Computed values

r2SCAN+rVV10 on r2SCAN geometries predicts that an additional gallium atom in an amorphous Si-rich SiN:H matrix with 13 atomic percent hydrogen (for q = 0, averaged over cells with only the lowest-energy site of each counted) (remark: not checked against measurements; the glass is a bond-switching model) has a solution energy (against bulk Ga) of 1.63 eV and a solution energy (against a free Ga atom) of -1.40 eV.
r2SCAN-D4/SMD//B3LYP-D4 gives aqueous-phase scission of the silicon–oxygen bond in SiF3-OSiH3 (a molecular model for SiO2) by the F⁻ ion (microsolvated by 4 extra waters, 1 mol/L etchant, associative route) (remark: this method missed its lab check) a Gibbs energy of the product complex relative to the separated reactants (25 °C) of -30.8 kJ/mol.
LAK on r2SCAN geometries predicts that an O atom (bonded to 1 In, 1 Ga and 1 Zn; 3.32 Å from the defect) at interstitial H (charge -1; as H on metal; nearest metals Zn at 1.6 Å, In at 2.6 Å, Zn at 2.7 Å, Ga at 3.1 Å and Zn at 3.1 Å) in amorphous oxide with a metal composition of In:Ga:Zn = 5:1:6 (remark: such values missed their lab check; a learned potential made the glass; usually not the lowest form at this charge; includes a lasting rearrangement of the glass) has a quadrupole coupling C_Q of ¹⁷O of 4.48 MHz.
r²SCAN gives a Ga atom (bonded to 5 O; 3.12 Å from the defect) at interstitial H (charge -1; as H on metal; nearest metals Ga at 1.6 Å, Ga at 1.7 Å, Ga at 2.7 Å, Ga at 3.1 Å and Ga at 3.1 Å) in amorphous In-Ga oxide (In:Ga = 1:5) (remark: not checked against measurements; a learned potential made the glass; usually not the lowest form at this charge; without the cell's charged background, about 0.2 eV higher per unit of positive charge; with the core hole its sign may differ) an initial-state Ga 1s binding-energy shift (relative to its element's mean in the defect-free film) of -0.41 eV and an initial-state Ga 1s binding-energy shift (relative to the same atom without the defect) of -0.20 eV.
HSE06 ΔSCF on r2SCAN+rVV10 geometries predicts that a surface Si atom (bonded to 3 N, and to N of the adsorbate; 0.2 Å below the adsorbate-free surface's top heavy atom; Si-N 1.62 to 1.81 Å, Si-adsorbate N 1.87 Å) beside intact adsorbed Ta(NMe2)5 on adsorbate-free β-Si3N4(0001) (surface coverage 0.67 nm⁻²) (remark: its lab check passed, but had no case like this; the surface is metastable, as it has a lower form; at best metastable, as a reacted form is lower) has a core-level Si 2p3/2 binding energy (from the vacuum level of the adsorbate-free surface, calibrated to one measured line) of 106.86 eV and a core-level Si 2p3/2 binding-energy shift (relative to the substrate's own line) of 0.05 eV.
G0W0@ωB97X-D3(BJ)//ωB97X-D3(BJ) predicts that gaseous CoH(iPr-amd) (name: (N,N'-diisopropylacetamidinato)hydridocobalt) (remark: not checked against measurements) has a binding energy of occupied level 7 (counted from the highest, with levels of like energy grouped) of 10.7 eV, a binding energy of occupied level 8 (counted from the highest, with levels of like energy grouped) of 10.8 eV, a binding energy of occupied level 9 (counted from the highest, with levels of like energy grouped) of 10.9 eV, a binding energy of occupied level 10 (counted from the highest, with levels of like energy grouped) of 11.1 eV, a binding energy of occupied level 11 (counted from the highest, with levels of like energy grouped) of 11.5 eV and a binding energy of occupied level 12 (counted from the highest, with levels of like energy grouped) of 12.0 eV.
PW6B95-D3(BJ)//ωB97X-D3(BJ) predicts that the gas-phase protolysis SiHCl3 + HBr → SiHBrCl2 + HCl has a reaction enthalpy at 298 K of 6.1 kJ/mol.
TASK on r2SCAN geometries predicts that AlN (P63mc) with Sn on 2.78% of the Al sites (1.3×10²¹ cm⁻³) (periodic array of neutral dopants, at the undoped r2SCAN lattice, no spin-orbit coupling) (remark: not checked against measurements) has a calculated mean energy of the majority-spin Sn s level in the gap (above the valence band edge) of 3.97 eV, a calculated bottom of the majority-spin Sn s level in the gap (above the valence band edge) of 3.82 eV, a calculated top of the majority-spin Sn s level in the gap (above the valence band edge) of 4.04 eV, a filling of the majority-spin Sn s level in the gap of 100 % and a share on Sn of the majority-spin Sn s level in the gap of 31 %.
HSE06 ΔSCF on r2SCAN+rVV10 geometries gives an F atom (bonded to B, and to Hf of the surface) of intact adsorbed BF3 on aminated monoclinic HfO2(001) slab with 3.8 NH2 and 3.8 OH per nm², both in bridge sites (surface coverage 0.95 nm⁻²) (remark: its lab check passed, but had no case like this; the surface is metastable, as it has a lower form) a core-level F 1s binding energy (from the vacuum level of the adsorbate-free surface, calibrated to one measured line) of 690.39 eV.
binary-encounter-Bethe (BEB) theory on G0W0 levels//ωB97X-D3(BJ) predicts that gaseous RuMeF (name: fluoro(methyl)ruthenium) (remark: not checked against measurements) has an electron-impact ionization rate coefficient (Maxwellian electrons, kT = 2 eV) of 2.8e-16 m³/s, an electron-impact ionization rate coefficient (Maxwellian electrons, kT = 3 eV) of 2.2e-15 m³/s, an electron-impact ionization rate coefficient (Maxwellian electrons, kT = 5 eV) of 1.4e-14 m³/s and an electron-impact ionization rate coefficient (Maxwellian electrons, kT = 10 eV) of 7.1e-14 m³/s.
LAK on r2SCAN geometries gives an O atom (bonded to 2 Ga and 2 Zn; 3.76 Å from the defect) at interstitial H (charge +1; as a hydroxyl; nearest metals Zn at 2.2 Å, Ga at 2.3 Å, Zn at 2.4 Å, Zn at 2.6 Å and Ga at 2.6 Å) in amorphous Ga-Zn oxide (Ga:Zn = 1:1) (remark: such values missed their lab check; a learned potential made the glass) a quadrupole coupling C_Q of ¹⁷O of 2.32 MHz.
HSE gives Re on Si's site in diamond cubic Si (space group Fd-3m) (remark: unreliable, as a larger cell changes the relaxation energy greatly) a relaxation energy (electron capture at charge 0) of 0.15 eV.
transition-state theory with Eckart tunneling on PW6B95-D3(BJ)//ωB97X-D3(BJ) gives the gas-phase silylation Hf(N(CH3)2)3Cp + Si2H6 → Hf(N(CH3)2)2(SiH3)Cp + SiH3N(CH3)2 (remark: not checked against measurements) a log10 of the rate constant in cm³ molecule⁻¹ s⁻¹ (100 °C, high-pressure limit) of -26.0, a log10 of the rate constant in cm³ molecule⁻¹ s⁻¹ (200 °C, high-pressure limit) of -24.2, a log10 of the rate constant in cm³ molecule⁻¹ s⁻¹ (300 °C, high-pressure limit) of -22.9 and a log10 of the rate constant in cm³ molecule⁻¹ s⁻¹ (400 °C, high-pressure limit) of -22.0.
r²SCAN predicts that Hf (hafnium) (space group P63/mmc) ((0001)[2-1-10] shear loading, all other σij = 0) has a strain normal to the plane (at 1.4% shear strain) of 0.0 %, a strain normal to the plane (at 3.5% shear strain) of 0.1 %, a strain normal to the plane (at 7% shear strain) of 0.2 %, a strain normal to the plane (at 10.5% shear strain) of 0.5 %, a strain normal to the plane (at 14% shear strain) of 0.8 % and a strain normal to the plane (at 17.5% shear strain) of 1.1 %.
r²SCAN gives an O interstitial defect next to a substitutional Sc impurity at the Si site in 4H-silicon carbide (space group P63mc) (4H, Q = -1, Si–C bonds of 1.88–1.89 Å (4 bonds) at the Si site and 1.89 Å (4 bonds) at the C site) (remark: such values missed their lab check) an initial-state C 1s binding-energy shift from the perfect crystal (one atom 1.5 Å from the defect's centre) of -0.33 eV, an initial-state C 1s binding-energy shift from the perfect crystal (mean over 2 atoms 2.3 Å from the defect's centre) of -1.46 eV, an initial-state Si 2p binding-energy shift from the perfect crystal (one atom 2.5 Å from the defect's centre) of -0.12 eV, an initial-state Si 2p binding-energy shift from the perfect crystal (mean over 2 atoms 2.8 Å from the defect's centre) of -0.80 eV, an initial-state Si 2p binding-energy shift from the perfect crystal (mean over 2 atoms 2.9 Å from the defect's centre) of -0.47 eV and an initial-state C 1s binding-energy shift from the perfect crystal (one atom 2.9 Å from the defect's centre) of -1.57 eV.
r2SCAN+rVV10//rev-vdW-DF2 predicts that Al(N(CH3)2)Cp adsorbed on Al/Ru-terminated RuAl(110) (remark: the same calculation in rev-vdW-DF2 missed its lab check; an adsorbate's ring lies on the surface, and has nearly left its metal; some starts fell apart, so it may be short-lived; the slab's lower magnetic state isn't used) has a formation energy (against Al(s), CH4(g), NH3(g) and H2(g)) of 5.17 eV.
rev-vdW-DF2//r2SCAN+rVV10 predicts that HfCp(NMe2)3 adsorbed on bare hexagonal La2O3(0001) (0.83 intact molecules per nm²) (remark: not checked against measurements) has an adsorption energy (negative if bound) of -1.71 eV.
PBEsol (partly with r2SCAN force constants) + T-matrix and Boltzmann transport predicts that a substitutional La atom in cubic diamond (carbon) (charge state q = 0, spin S = 1/2, defect density 1×10²⁰ cm⁻³) (remark: the same calculation in r2SCAN missed its lab check; leaves out scattering by the defect's spin or reorientation; rough, as its electronic state depends on the k-points; the force constants are rough; sensitive to a small gap between the defect's levels) has a mean phonon-defect scattering rate from the force-constant change alone (4 THz) of 1.2 ns⁻¹, a mean phonon-defect scattering rate from the force-constant change alone (6 THz) of 7.7 ns⁻¹, a mean phonon-defect scattering rate from the force-constant change alone (8 THz) of 38 ns⁻¹, a mean phonon-defect scattering rate from the force-constant change alone (12 THz) of 310 ns⁻¹, a mean phonon-defect scattering rate from the force-constant change alone (16 THz) of 190 ns⁻¹ and a mean phonon-defect scattering rate from the force-constant change alone (24 THz) of 140 ns⁻¹.
ωB97M-V//r2SCAN+rVV10 predicts that the reaction Ti* + F* + H2(g) → TiH* + HF(g) at a top Ti atom (originally bonded to 4 O and 2 F) on anatase TiO2(101) after fluorination to 10.3 F nm⁻² (1.16 nm² slab cell) (remark: not checked against measurements; a state may be metastable) has a reaction energy of the ligand's uptake of 1.78 eV.
RPBE-D3//r2SCAN+rVV10 gives SiMe3(NHSiMe3) adsorbed on GaN(0001), with OH on three in four of the top Ga atoms and H2O on the rest (0.95 intact molecules per nm²) (remark: not checked against measurements; the slab has an unscreened polarization field; the surface is metastable, as it has a lower form) an adsorption energy (negative if bound) of -0.59 eV.
PBE0-D3(BJ)//ωB97X-D3(BJ) gives the reactant complex of the gas-phase abstraction Sc(Me-amd)3 + CH3 → Sc(CH3NC(CH3)NCH2)(Me-amd)2 + CH4 (doublet; Me-amd: N,N'-dimethylacetamidinate) (remark: not checked against measurements) an enthalpy at 298 K relative to the separated reactants of -10.8 kJ/mol.
a mean-field microkinetic model on optB88-vdW//rev-vdW-DF2 (worse than guessing on published processes) gives tungsten thermal ALD on the W(110) surface by alternating WO2Cl2 and CO pulses (doses: 10 Pa for 2 s then 100 Pa for 10 s, with 5 s purges) (remark: this model missed its lab check; saturation is unsure, as dense layers rebuild the surface) a lowest temperature of the ALD window (scanned from 50 to 400 °C) of 375 °C and a highest temperature of the ALD window (scanned from 50 to 400 °C) of 400 °C.
HSE06 on r2SCAN geometries gives an O atom (bonded to 1 In, 1 Ga and 2 Zn; 3.94 Å from the defect) at interstitial H (charge +1; as a hydroxyl; nearest metals In at 2.4 Å, Zn at 2.4 Å, Zn at 2.5 Å, Zn at 2.6 Å and Zn at 2.7 Å) in amorphous oxide with a metal composition of In:Ga:Zn = 2:1:3 (remark: such values missed their lab check; a learned potential made the glass) a quadrupole coupling C_Q of ¹⁷O of 1.24 MHz.
RPBE on r2SCAN geometries gives Y diffusion by exchange with a vacancy in HfN (hafnium nitride) (space group Fm-3m) (on the Hf sublattice, in a pair with one Hf vacancy) (remark: not checked against measurements) a solute-vacancy binding energy (positive if they attract) of 0.03 eV.